Computed values

rev-vdW-DF2 run on atomic H adsorbed on Al-terminated Al3Ti(110) precovered with 8.6 Br per nm², 1.4 nm² cell (remark: the surface itself rearranges; the layer rearranges into a lower form than its reference; the layer has a lower arrangement that the search missed; may include a further rebuilding of the surface) finished: d_min(H–Ti), adsorbate H to surface Ti = 1.81 Å, d_min(H–Al), adsorbate H to surface Al = 1.84 Å
vdW-DF2 run on H2 on the unpassivated, Ti-terminated (111) surface of TiN, intact molecule, surface coverage 1.08 nm^-2 (remark: at best metastable, as a reacted form is lower in r2SCAN+rVV10) finished: d_min(H_ads-Ti_surf) = 1.97 Å